DFT results

crystal & space group & functional & DOS at E$_{F}$ with SOC [per eV per atom] \\
\hline
Cu2HfGa & P63/mmc & r²SCAN & 0.38 \\